Simulation summary

When monoclinic GeSbO₇As in P2₁ is calculated with G0W0 from r2SCAN, the calculated G₀W₀ gap is 5.22 eV.
When trigonal magnesium beryllium nitride (MgBe₂N₂) in P3̄m1 (atoms: as cut) is calculated with G0W0 from r2SCAN, the calculated G₀W₀ gap is 6.24 eV.
We ran G0W0 from r2SCAN on monoclinic beryllium hydrogencarbonate in C2/c and found that its calculated G₀W₀ gap is 10.68 eV.
When tetragonal lithium yttrium iodide (LiY₂I₃) in I4/mmm (against: water) is calculated with G0W0 from r2SCAN, the calculated G₀W₀ gap is 1.25 eV.
When monoclinic Al₂Ag₂TeSe₃ in C2 is calculated with G0W0 from r2SCAN, the calculated G₀W₀ gap is 2.49 eV.
When tetragonal PZT 75/25 in I4mm is calculated with G0W0 from r2SCAN, the calculated G₀W₀ gap is 3.79 eV.
When orthorhombic Ba₂PO₄I in Pbcm is calculated with G0W0 from r2SCAN, the calculated G₀W₀ gap is 6.52 eV.
When monoclinic AlGa₂P₃HCl in C2/m is calculated with G0W0 from r2SCAN, the calculated G₀W₀ gap is 2.67 eV.
We ran G0W0 from r2SCAN on Al3SbTe3 in Pmm2 and found that its calculated G₀W₀ gap is 1.89 eV.
When TlIn2Ga2O6(AsO4) in R-3 is calculated with G0W0 from r2SCAN, the calculated G₀W₀ gap is 2.91 eV.
We ran G0W0 from r2SCAN on monoclinic Ti₄Ga₂NaKO₁₂ in P2₁/m and found that its calculated G₀W₀ gap is 5.36 eV.
We ran G0W0 from r2SCAN on Ba2SrTi2O7 in I4/mmm and found that its calculated G₀W₀ gap is 3.74 eV.
We ran G0W0 from r2SCAN on monoclinic barium neodymium aluminum oxide (Ba₂NdAlO₅) in P2₁ (remark: 4f levels left out) and found that its calculated G₀W₀ gap is 6.01 eV.
We ran G0W0 from r2SCAN on monoclinic Ac₄SbSi₂O₈Br in P2₁/m and found that its calculated G₀W₀ gap is 3.55 eV.
When orthorhombic SnZnLiSbO₆ in Pnn2 is calculated with G0W0 from r2SCAN, the calculated G₀W₀ gap is 4.59 eV.
When rhombohedral Sr₆PbZrB₆O₁₈ in R3̄ is calculated with G0W0 from r2SCAN, the calculated G₀W₀ gap is 6.39 eV.